Calculated properties

Within PBEsol, the band of the antisymmetric N-C stretch of CH3 bonded to N (3 modes per cell) at the reacting site after the step La-O-H* + Hf(NMe2)4 → La-O-Hf(NMe2)3* + HNMe2 (earlier: LaCp3 binds at O-H and loses Cp as CpH, then H2O replaces the grafted group's Cp with OH, releasing CpH (twice)) on SiO2(101) (α-cristobalite, 4.9 single silanols/nm²) (cell covering 1.6 square nanometres) (remark: not checked against measurements; another conformer than in r2SCAN+rVV10; other bonds also changed, which the equation doesn't show; the product may have lower forms; rough, from few k-points) is found to have an IR intensity per cell summed over both in-plane directions of 49 km/mol.
The band of the bend of PH bonded to Ga, In and P (the lower in wavenumber of 2 such; one mode per cell) at the reacting site before the step Zn(CH3)2(g) + H* → ZnCH3* + CH4(g) (at a surface P atom; with one H on each dimer) on H-covered In0.5Ga0.5P(001) (2×2) (cell covering 1.3 square nanometres) was studied in r2SCAN+rVV10 (remark: not checked against measurements), where its infrared intensity per cell for polarization perpendicular to the surface equals 0.0 km/mol.
The band of the symmetric N-H stretch of weakly hydrogen-bonded NH2 bonded to Si (one mode per cell) at the reacting site after the step N-H* + Ru(EtCp)(dmpd) → N-Ru(EtCp)* + Hdmpd (dmpd = 2,4-dimethylpentadienyl) on β-phase Si3N4 (0001) surface with areal densities of 6.0 NH2/nm² and 6.0 NH/nm² (cell covering 1.5 square nanometres) was studied in PBEsol (remark: not checked against measurements; the product may have lower forms; rough, from few k-points), where its IR intensity per cell summed over both in-plane directions equals 10 km/mol.
Within PBEsol, the band of the bend of OH bonded to Hf (one mode per cell) at the reacting site before the step O-H* + O-MoO2Cl* → (O)2MoO2* + HCl (earlier: MoO2Cl2 binds at O-H and loses Cl as HCl) on hydroxylated monoclinic HfO2(-111), with 2.3 terminal OH and 2.3 bridging OH per nm² (1.3 nm² cell) (remark: not checked against measurements; other bonds also changed, which the equation doesn't show) is found to have an infrared intensity per cell for polarization perpendicular to the surface of 15 km/mol.
The band of the rock of CH3 bonded to Pt (mixed with the bend of CH bonded to two C and Pt; 5 modes per cell) at the reacting site after the step Pt(MeCp)Me3 → Pt(MeCp)Me2* + Me* on O/Ru(0001) at θ = 1/4 ML, hcp hollow sites, (2×2) (cell covering 1.0 square nanometres) was studied in r2SCAN+rVV10 (remark: not checked against measurements; the product may have lower forms), where its infrared intensity per cell for polarization perpendicular to the surface equals 5.6 km/mol.
The band of the antisymmetric deformation of CH3 bonded to C (one mode per cell) at the reacting site before the step Et* + H* → C2H6 (earlier: C2H6 dissociates at a bond to H) on bare Mo(110) (1.1 nm² cell) was studied in r2SCAN+rVV10 (remark: not checked against measurements), where its infrared intensity per cell for polarization perpendicular to the surface equals 0.0 km/mol.
Within PBEsol, the band of the bend of OH bonded to two Al (the 2nd highest in wavenumber of 3 such; 2 modes per cell) at the reacting site before the step O-H* + SiPh(OMe)3 → O-SiPh(OMe)2* + MeOH on hydroxylated α-Al2O3(0001) with a bridging OH density of 15.3 nm⁻² (cell covering 1.4 square nanometres) (remark: not checked against measurements; less sure, as it couples to atoms that were held; rough, from few k-points) is found to have an IR intensity per cell summed over both in-plane directions of 320 km/mol.
Within PBEsol, the band of the symmetric Ge-Si stretch of Si bonded to two Cl and two Ge (mixed with the symmetric Si-Cl stretch of Cl bonded to Si; one mode per cell) at the reacting site after the step SiCl2(g) → SiCl2* (at the two atoms of one dimer (bare Ge and bare Ge)) on (2×1) Si(001) with H termination everywhere else (cell covering 2.4 square nanometres) (remark: not checked against measurements; the product may have lower forms; less sure, as it couples to atoms that were held; rough, from few k-points) is found to have an IR intensity per cell summed over both in-plane directions of 0.0 km/mol.
Within rev-vdW-DF2, the band of the antisymmetric C-H stretch of CH3 bonded to C (one mode per cell) at the reacting site before the step Et* + H* → C2H6 (earlier: C2H6 dissociates at a bond to H) on clean Rh(111) (cell covering 1.0 square nanometres) (remark: not checked against measurements) is found to have an infrared intensity per cell for polarization perpendicular to the surface of 0.2 km/mol.
The band of the Si-O stretch of O bonded to Ga and Si (mixed with the Ga-O stretch of O bonded to Ga and Si; one mode per cell) at the reacting site before the step O-SiH2(NHtBu)* + H2O → O-SiH2(OH)* + tBuNH2 (earlier: SiH2(NHtBu)2 binds at O-H and loses NHtBu as tBuNH2) on a-InGaZnO4 (6.9 OH/nm²) (cell covering 1.2 square nanometres) was studied in rev-vdW-DF2 (remark: not checked against measurements; one small patch, and a learned potential made the glass), where its infrared intensity per cell for polarization perpendicular to the surface equals 13 km/mol.
The band of the rock of CH3 bonded to Al and Ir (the lower in wavenumber of 2 such; one mode per cell) at the reacting site before the step Cl* + AlMe2* → AlMe2Cl (earlier: AlMe2Cl monomer dissociates at its bond to Cl) on clean Ir(111) (cell covering 1.0 square nanometres) was studied in PBEsol (remark: not checked against measurements), where its infrared intensity per cell for polarization perpendicular to the surface equals 23 km/mol.
The band of the bend of OH bonded to Si (the 2nd highest in wavenumber of 4 such; one mode per cell) at the reacting site after the step O-H* + Hf(NMe2)4 → O-Hf(NMe2)3* + HNMe2 on 4H-SiC(0001), with one OH on each top Si atom (1.0 nm² cell) was studied in r2SCAN+rVV10 (remark: not checked against measurements; an idealized termination; the product may have lower forms), where its infrared intensity per cell for polarization perpendicular to the surface equals 41 km/mol.